First-principles data

With r²SCAN+rVV10, we obtain for AuSn$_2$P (space group R-3m) a ΔE$_f$ of -0.09 eV per atom.
With r²SCAN+rVV10, we obtain for GaGeTe$_3$ (space group R-3) a ΔE$_f$ of -0.16 eV per atom.
With r2SCAN meta-GGA, we obtain for Fe$_2$CoRh (space group Fm-3m) a ΔE$_f$ of -0.19 eV per atom.
When CaCl2 (Pnnm) is measured, the formation enthalpy is -795 kJ/mol (hydrophilite, 298 K). Calculations on hydrophilite (calcium dichloride) with r²SCAN+rVV10 yield a ΔE$_f$ of -2.80 eV per atom.
Calculations on Zr$_2$RuCu (space group Fm-3m) with r2SCAN meta-GGA yield a ΔE$_f$ of -0.38 eV per atom.
Calculations on YAgSe$_2$ (space group R-3m) with r2SCAN meta-GGA yield a ΔE$_f$ of -1.40 eV per atom.
Calculations on HfTiIr$_2$As$_2$ (space group R3m) with r²SCAN+rVV10 yield a ΔE$_f$ of -0.96 eV per atom.
Calculations on Sr$_3$Ti$_4$P$_2$O$_6$ (space group P4/mbm) with r2SCAN meta-GGA yield a ΔE$_f$ of -2.71 eV per atom.
With HSE06+D3, we obtain for ScCr$_2$Ga (space group Fm-3m) a ΔE$_f$ of -0.41 eV per atom.
Measurements on Zn2TiO4 (spinel, Fd-3m) find a formation enthalpy of -1652.1 kJ/mol, or -2.4461 eV/atom (298.15 K). With r2SCAN meta-GGA, we obtain for Zn$_2$TiO$_4$ (dizinc titanate) (space group I2$_1$2$_1$2$_1$) a ΔE$_f$ of -2.34 eV per atom.
With r²SCAN+rVV10, we obtain for Cs$_2$LiPO$_4$ (space group Cmc2$_1$) a ΔE$_f$ of -2.50 eV per atom.
With r2SCAN meta-GGA, we obtain for BaSn$_2$Ge (space group Cmcm) a ΔE$_f$ of -0.43 eV per atom.
Calculations on RhH2 (space group Fm-3m) with r²SCAN+rVV10 yield a ΔE$_f$ of -0.01 eV per atom.
With r²SCAN+rVV10, we obtain for K2TlSbO3 (space group R3) a ΔE$_f$ of -1.49 eV per atom.
With vdW-DF-cx, we obtain for Sn$_2$TaS$_2$ (space group R-3m) a ΔE$_f$ of -0.69 eV per atom.
In the lab, BN (P63/mmc) shows a formation enthalpy of -254 kJ/mol (hexagonal (graphite-like)). With r²SCAN+D4, we obtain for h-BN (space group P63/mmc) a ΔE$_f$ of -1.40 eV per atom.